Calculations on an O atom (neighbours Ga at 1.79 Å (which has 4 O), Ga at 1.84 Å (4 O), In at 2.23 Å (6 O)) in InGaZnO4 (amorphous, quench rate = 3 K/ps) (non-defective cell, melt-quench realization 5, spectrum broadened by 1 eV, photon energies calibrated using the experimental ZnO peak) with LAK with a full core hole on r2SCAN geometries (remark: such values missed their lab check; a learned potential made the glass) yield an O K-edge absorption onset at a cross section of 0.25 Mb of 531.84 eV, an intensity-weighted mean energy of the O K-edge absorption (528–548 eV) of 538.78 eV, a photon energy of the 1st of 3 absorption maxima at the oxygen K edge of 535.2 eV, a hν at the 2nd of 3 O K-edge absorption maxima of 538.4 eV and a photon energy at the 3rd of 3 O K-edge absorption maxima of 546.0 eV.
Calculations on an O atom (neighbours Ga at 1.92 Å (which has 6 O), Ga at 2.04 Å (5 O), In at 2.12 Å (6 O), In at 2.28 Å (6 O)) in amorphous In-Ga-Zn-O (In:Ga:Zn = 1:4:1) (non-defective cell, melt-quench realization 8, spectrum broadened by 1 eV, photon energies calibrated using the experimental ZnO peak) with LAK with a full core hole on r2SCAN geometries (remark: such values missed their lab check; a learned potential made the glass) yield an O K-edge absorption onset at a cross section of 0.25 Mb of 532.60 eV, an intensity-weighted mean energy of the O K-edge absorption (528–548 eV) of 538.80 eV, a photon energy of the 1st of 3 absorption maxima at the oxygen K edge of 534.3 eV, a hν at the 2nd of 3 O K-edge absorption maxima of 538.5 eV and a photon energy at the 3rd of 3 O K-edge absorption maxima of 540.5 eV.